Task: estimate the r2SCAN (VASP, relaxed, spin orbit: False) result for the indium dopant replacing silicon at site 2 of atomic plane 2 (coordinated by 4 Si) at the interface between silicon and amorphous Ti0.50Si0.50, sample 4.
Answer: dopant segregation energy referenced to the bulk -1.10 eV, shift in the Schottky barrier for electrons 0.225 eV and added volume ΔV from the dopant 5.70 Å^3

Q: What does PET-MAD (a learned potential, unrelaxed) give for Sb substituting for Si on the film side of the interface between Si and amorphous Ti0.50Si0.50 (sample 12, site 1, coordinated by 2 Ti and 2 Si)?
A: The dopant segregation energy referenced to the bulk is -1.01 eV.

Q: What does r2SCAN (VASP, relaxed) give for the Se-for-Si substitution in layer 5 of a-Ti0.50(Si,Ge)0.50/Si0.5Ge0.5 interface sample 2 (site 1, NN: 2 Ge + 2 Si)?
A: The dopant segregation energy referenced to the bulk is -0.28 eV, the shift in the Schottky barrier for electrons is -0.510 eV and the added volume ΔV from the dopant is 8.12 Å^3.

Q: What does PET-MAD (a learned potential, unrelaxed) give for substitutional P on Si site 12, coordinated by 7 Ti and 1 Si, on the film side of the interface between Si and amorphous Ti0.50Si0.50 (wide sample 1)?
A: The dopant segregation energy referenced to the bulk is -0.698 eV.

Q: What does r2SCAN (VASP, relaxed) give for B substituting for Si on the film side of the interface between Si and amorphous Ti0.50Si0.50 (sample 17, site 8, coordinated by 7 Ti and 3 Si)?
A: The dopant segregation energy referenced to the bulk is -1.03 eV, the shift in the Schottky barrier for electrons is -0.106 eV and the added volume ΔV from the dopant is -20.2 Å^3.

Q: What does HSE06 with spin–orbit coupling give for Ga for Si in plane 2 (site 1, with 4 Si as neighbours) at a contact of amorphous Ti0.33Si0.67 on Si, sample 2?
A: The dopant segregation energy referenced to the bulk is -0.438 eV and the shift in the Schottky barrier for electrons is 0.124 eV.

Q: What does r2SCAN (VASP, relaxed) give for Se for Si in plane 2 (site 1, with 1 Ti and 4 Si as neighbours) at a contact of amorphous Ti0.50Si0.50 on Si, wide sample 1?
A: The dopant segregation energy referenced to the bulk is -1.25 eV, the shift in the Schottky barrier for electrons is 0.00755 eV and the added volume ΔV from the dopant is 2.93 Å^3.

Q: What does PET-MAD (a learned potential, unrelaxed) give for the P-for-Si substitution in layer 2 of a-Ti0.50(Si,Ge)0.50/Si0.5Ge0.5 interface sample 15 (site 1, NN: 2 Ge + 2 Si)?
A: The dopant segregation energy referenced to the bulk is -0.425 eV.

Q: What does r2SCAN (VASP, relaxed) give for the Sb-for-Si substitution in layer 3 of a-Ti0.50(Si,Ge)0.50/Si0.5Ge0.5 interface sample 16 (site 1, NN: 2 Ge + 2 Si)?
A: The dopant segregation energy referenced to the bulk is -1.08 eV, the shift in the Schottky barrier for electrons is -0.428 eV and the added volume ΔV from the dopant is 7.75 Å^3.

Q: What does HSE06 with spin–orbit coupling give for substitutional As on Si site 11, coordinated by 4 Ti and 3 Si, on the film side of the interface between Si and amorphous Ti0.50Si0.50 (wide sample 5)?
A: The dopant segregation energy referenced to the bulk is -0.48 eV and the shift in the Schottky barrier for electrons is 0.0162 eV.

Q: What does PET-MAD (a learned potential, unrelaxed) give for Al for Si in plane 3 (site 1, with 4 Si as neighbours) at a contact of amorphous Ti0.50Si0.50 on Si, sample 17?
A: The dopant segregation energy referenced to the bulk is 0.114 eV.

Task: estimate the r2SCAN (VASP, relaxed) result for B for Si in the film (site 6, with 6 Ti, 1 Ge and 1 Si as neighbours) at a contact of amorphous Ti0.33(Si,Ge)0.67 on Si0.5Ge0.5, sample 2.
Answer: dopant segregation energy referenced to the bulk 0.252 eV, shift in the Schottky barrier for electrons -0.0287 eV and added volume ΔV from the dopant -1.25 Å^3

Task: estimate the HSE06 with spin–orbit coupling result for the aluminum dopant replacing silicon at site 1 of atomic plane 4 (coordinated by 4 Si) at the interface between silicon and amorphous Mo0.33Si0.67, sample 1.
Answer: dopant segregation energy referenced to the bulk -0.63 eV and shift in the Schottky barrier for electrons 0.656 eV

Task: estimate the PET-MAD (a learned potential, unrelaxed) result for Sn substituting for Si on the film side of the interface between Si and amorphous Ti0.62Si0.38 (sample 3, site 9, coordinated by 7 Ti and 2 Si).
Answer: dopant segregation energy referenced to the bulk 0.874 eV

Q: What does r2SCAN (VASP, relaxed) give for substitutional As at the Ge site with 8 Ti and 1 Si neighbours (site 7) in the amorphous layer of the a-Ti0.62(Si,Ge)0.38/Si0.5Ge0.5 contact (sample 1)?
A: The dopant segregation energy referenced to the bulk is -1.37 eV, the shift in the Schottky barrier for electrons is 0.0112 eV and the added volume ΔV from the dopant is -0.729 Å^3.

Q: What does HSE06 with spin–orbit coupling give for interstitial S in the amorphous film of an a-Ti0.50(Si,Ge)0.50/Si0.5Ge0.5 contact (site 3, 3 Ti, 1 Ge and 3 Si neighbors, sample 10)?
A: The dopant segregation energy referenced to the bulk is -2.71 eV and the shift in the Schottky barrier for electrons is -0.0349 eV.